| Crystal | Space group | Method | Lowest optical phonon frequency at Γ (imaginary shown as negative) [cm^-1] |
|---|---|---|---|
| La3Bi2Se | P-3m1 | r2SCAN meta-GGA | 61.01 |
| Hg3ZnSe2Te2 | R3m | DFT (PBEsol) | 16.95 |